DFT results

formula & case & functional & remark & mean energy of the majority-spin Sn p level in the valence band (above the valence band edge) [eV] & bottom of the majority-spin Sn p level in the valence band (above the valence band edge) [eV] & top of the majority-spin Sn p level in the valence band (above the valence band edge) [eV] & filling of the majority-spin Sn p level in the valence band [%] & share on Sn of the majority-spin Sn p level in the valence band [%] \\
\hline
InP (F-43m) with Sn replacing 3.12% of the P atoms (6.1×10²⁰ cm⁻³) & regular array of uncharged dopant atoms, r2SCAN+rVV10-optimized cell of the undoped host, spin-orbit effects omitted & TASK on r2SCAN geometries & not checked against measurements; its carriers are neither clearly free nor bound; the valence band edge is ill-defined & -0.11 & -0.30 & 0.12 & 100 & 27 \\